Task: estimate the HSE06 result for PbNiOsO₆ (P312).
Answer: computed band gap 0.11 eV

Q: What does r2SCAN + SOC give for KH₂S₄ (P1)?
A: The valence spin splitting is 0.00 meV and the conduction spin splitting is 3 meV.

Task: estimate the r2SCAN result for SrCuScSe₃ (Pnma).
Answer: mean Bader basin volume (Sr) 19.2 Å³, mean Bader basin volume (Cu) 13.6 Å³, mean Bader basin volume (Sc) 10.8 Å³ and mean Bader basin volume (Se) 32.1 Å³

Task: estimate the r2SCAN result for Nb₃MoS₆ (P6₃22).
Answer: net moment 0.00 μB per atom

Task: estimate the r2SCAN+U result for Rb2Ni(H2P2O7)2·2H2O (P-1).
Answer: bulk modulus 24 GPa

Task: estimate the r2SCAN result for MgZn₁₀In (Pmmm).
Answer: states at the Fermi level per eV per atom of its element (Zn 3d) 0.008, states at the Fermi level per eV per atom of its element (In 5s) 0.15 and states at the Fermi level per eV per atom of its element (In 5p) 0.31

Task: estimate the r2SCAN result for RhGe2 (C2/m).
Answer: states at the Fermi level 0.27 per eV per atom

Q: What does r2SCAN give for beta-DyAl3 (R-3m)?
A: The volume is 19.1 Å³ per atom.

Task: estimate the r2SCAN result for Sc4MnGa3 (R-3m).
Answer: Curie temperature 427 K, mean field temperature 594 K, Curie Weiss temperature 594 K and magnon bandwidth 146 meV

Task: estimate the r2SCAN result for Cs₃GdSb₂O₆ (P3̄m1).
Answer: sizes of spin moments (with spin-orbit coupling, Gd) 6.84 μB and net spin moment (with spin-orbit coupling) 6.97 μB per formula unit

Q: What does r2SCAN+U give for YUO₄ (R3̄m)?
A: The distance to the next valence band of its spin is 1.82 eV.

Task: estimate the r2SCAN result for HfRh6In5 (Cmmm).
Answer: plasma frequency 3.82 eV, rms Fermi velocity 5.60 ×10⁵ m/s, resistivity times mean free path 19.8 ×10⁻¹⁶ Ω m², lowest plasma frequency 3.05 eV, highest plasma frequency 4.96 eV and resistivity times mean free path along best axis 11.5 ×10⁻¹⁶ Ω m²